Task: estimate the MACE-MPA-0 (machine-learned potential) result for In7P2As2Sb3 (space group R3m).
Answer: enthalpy of formation -0.15 eV per atom

Task: estimate the r2SCAN+D3(BJ) result for Hf6AlGaP (space group P-6).
Answer: cell volume per atom 19.0 A^3/atom

Task: estimate the WC result for NbNi2Fe (space group P4/mmm).
Answer: net magnetic moment μ 0.51 μB per atom

Task: estimate the PBEsol+U+SOC result for Sc2IrCrO8 (space group Cmmm).
Answer: net magnetic moment μ 0.18 μB per atom

Q: What does r2SCAN give for Ag3In2 (space group Fddd) (remark: doubtful: the k-mesh, or the interpolation on it, may be too coarse)?
A: The DOS near E_F (about ±0.2 eV) is 0.286 states/eV per atom.

Task: estimate the DD-PBE0 result for SeO3 (space group Cmcm).
Answer: theoretical min. direct gap 7.117 eV

Q: What does SevenNet-l3i5 (machine-learned potential) give for PtPdHgIn (space group Pmmm) (at 4 GPa)?
A: The cell volume per atom is 17.6 A^3/atom.

Task: estimate the rev-vdW-DF2 result for TiNAt (space group Pmmn) (on the lattice of HfNAt).
Answer: bulk elastic modulus 18 GPa

Q: What does r2SCAN give for NiPtAl2 (space group P4/mmm) (+3% shear strain between [100] and [001])?
A: The DOS near E_F (about ±0.2 eV) is 0.401 states/eV per atom, the avg. Fermi velocity v_F is 6.791 10⁵ m/s, the energy difference ΔE with respect to the unstrained lattice is 4.224 meV/atom and the σ_shear is 3.459 GPa.

Q: What does LDA give for AgCrF5 (space group Immm) (no spin) (remark: doubtful: it includes the strain energy of another functional's geometry)?
A: The energy referenced to the state obtained from a ferromagnetic (FM) initial guess is 610.9 meV per Cr atom.

Task: estimate the LDA result for BaAgLiSe2 (space group Cmme).
Answer: cell volume per atom 23.4 A^3/atom

Q: What does r2SCAN0 give for MgGa2GeO6 (space group R3)?
A: The theoretical min. direct gap is 6.275 eV and the median energy of optical excitations is 13.71 eV.